Formula  Symmetry  Method  Result  experimental value
wurtzite LiCl  -  HSE06@PBE  theoretical band gap 7.28 eV  LiCl (phase not stated): band gap 9.4 eV (minimum gap)
Pd$_{2}$AuIn  No. 225  RPBE  density of states within about 0.2 eV of the Fermi level 0.365 states/eV per atom; mean Fermi velocity 9.310 10⁵ m/s  -